First-principles data

r²SCAN shifted to the HSE06 gap gives RbZn₄Sb₃O₁₂ in R3, #146 an onset of direct absorption at 1 per μm of 3.87 eV, a theoretical onset above band gap of 0.22 eV, an onset of direct absorption at 10 per μm of 4.85 eV, a direct absorption at 589 nm of 0.00 per μm and an efficiency of an ideal solar cell 0.5 μm thick by direct absorption of 0.1 %.